r²SCAN+SOC gives the (100) surface plane of Ir₂BaBAs (I4mm, #107) (film 11.9 angstroms in thickness) a density of states within about 0.2 eV of the Fermi level of 0.365 states/eV per atom.
r2SCAN predicts that the (100) surface of HoSF (P4/nmm) (3.7 Å film) has a computed band gap of 1.25 eV.
MACE-MPA-0 (machine-learned potential) gives B₄CO₄ (I4̄, #82) a lowest optical phonon at the zone centre (negative if imaginary) of 328.7 cm⁻¹.
HSE06 gives Hg substituting for Cd in Rb2CaCdF6 (Fm-3m) (1 in 4) (remark: doubtful: it includes the strain energy of another functional's geometry) a substitution energy of 2.63 eV.
r2SCAN predicts that an In substitutional on Sn (In_Sn) in Sn₂CdMg₃O₈ (C2/m, #12) (1/4 substitution) has a net spin moment of the cell of 1 μB and a largest spin moment on one atom of 0.209 μB.
SevenNet-0 (machine-learned potential) gives Mo8Co3Ir5 (Fmm2) a bulk modulus of 246 GPa.
HSE06 gives a neutral Co vacancy in D019 Co3Pt (P63/mmc) (24-atom cell, Pt-rich) (remark: doubtful: it includes the strain energy of another functional's geometry) a formation energy of -0.66 eV.
HSE06 predicts that a neutral vacancy on the Te sublattice (V_Te) (next to 6 Sn) in Sn₃InTe₄ (P4/mmm, #123) (periodic cell with 32 atoms) has a density of states within about 0.4 eV of the Fermi level of 0.244 states/eV per atom.
HSE06 predicts that the (100) surface plane of W₄Nb (C2/m, #12) (film 13.0 angstroms in thickness) has a work function of 4.39 eV.
r2SCAN predicts that the (100) surface of Ga4AlP4As (I-4m2) (3.9 Å film) has a computed band gap of 2.27 eV.
HSE06 gives the (101̄1) surface plane of Ti₂CeO₆ (P3̄1m, #162) (film 13.0 angstroms in thickness) a mean distance to the nearest neighbour of 1.907 Å, a distance between the film's outermost nuclei of 12.05 Å and a shortest distance between two atoms of 1.777 Å.
PBEsol predicts that F substituting for C in Ti3TaC (C2/m) (1 in 6) has a substitution energy of -1.93 eV.